Calculated properties

r2SCAN+D3(BJ) gives a sheet of GeBiTe3 (P-31m) (1 layer) an average nearest-neighbor distance ⟨d<sub>NN</sub>⟩ of 2.667 Å, a separation of the outermost nuclei along the surface normal of 4.032 Å and a lattice parameter a of 7.343 Å.
DFT-r2SCAN gives a neutral Pd-on-Sc antisite in Sc3Pd2Al3Si (P31m) (54-atom cell) a DOS within ~0.4 eV of E<sub>F</sub> of 0.415 states/eV per atom.
DFT (LDA) gives a neutral vacant Mg site (11-fold site) in Zn<sub>4</sub>Mg<sub>6</sub>Ba (P-6m2) (33-atom supercell) a DOS within ~0.4 eV of E<sub>F</sub> of 0.442 states/eV per atom.
DFT (LDA) gives a thin (10-10)-oriented layer of GaIrV (roughly 12 angstroms thick, using the ordered phase's crystallographic axes, outermost gallium atoms replaced by indium) a workfunction of 4.7 eV.
HSE06+D3(BJ) gives Bi substituting for Mo (next to 5 S and 1 Se) in V<sub>2</sub>Mo<sub>2</sub>S<sub>7</sub>Se (P1) (1 of 4 replaced) (remark: doubtful: the cells may differ in a second way, such as a distortion that only some of them made, so their differences needn't come from the stated change) a DOS within ~0.4 eV of E<sub>F</sub> of 0.230 states/eV per atom.
DFT-r2SCAN gives Al<sub>4</sub>PdIr<sub>3</sub>La<sub>2</sub> (P-4m2) a lattice parameter a of 4.269 Å and a lattice parameter c of 10.43 Å.
DFT-r2SCAN gives the (100) surface of Rh2O3 (Pbcn) (7.2 Å film) a valence band maximum below the vacuum level of 4.8 eV.
DFT-PBEsol predicts that IrZrAs (P31m) has a DOS within ~0.4 eV of E<sub>F</sub> of 0.605 states/eV per atom.
DFT (LDA) gives PdRb<sub>2</sub>O<sub>2</sub> (Immm) a theoretical largest gap near E<sub>F</sub> of 1.096 eV and a theoretical energy gap between occupied and unoccupied states of 1.096 eV.
mTASK gives In substituting for Au in Sn<sub>3</sub>AuBa (I4mm) (1 of 5 replaced) a DOS within ~0.4 eV of E<sub>F</sub> of 0.267 states/eV per atom.
PET-MAD-S 1.6 (machine-learned potential) predicts that Ga<sub>4</sub>Pd<sub>3</sub>Y (P4/mmm) has a modulus of rigidity (Hill average) of 13.31 GPa, a Young's modulus (Voigt–Reuss–Hill average) of 38.30 GPa, a C11 of 108.5 GPa, a C12 of 101.1 GPa, a C13 of 101.3 GPa and a C33 of 125.0 GPa.
Measurements on SnCdO3 (R-3) find a band gap of 3.07 eV (ilmenite). DFT-HSE06 predicts that ilmenite SnCdO<sub>3</sub> has a theoretical largest gap near E<sub>F</sub> of 2.836 eV and a theoretical energy gap between occupied and unoccupied states of 2.836 eV.
PET-OMAD-S (machine-learned potential) gives Pb substituting for Sn (site 2 of 3) in La2Ni3IrSn4 (C222) (1 in 12) a substitution energy E<sub>sub</sub> of 0.8 eV.
r2SCAN+rVV10 gives SnMoW (I4/mmm) a volume per atom of 19 Å^3/atom.
DFT-r2SCAN predicts that Ag substituting for Ir (site 5 of 5) in Nb5Ir7 (Pmm2) (1 in 14) has a DOS within ~0.4 eV of E<sub>F</sub> of 0.777 states/eV per atom.
DFT-HSE06 predicts that a neutral vacant Ga site in a sheet of GaSF (48-atom supercell) (remark: doubtful) has a valence band maximum below the vacuum level of 7.6 eV.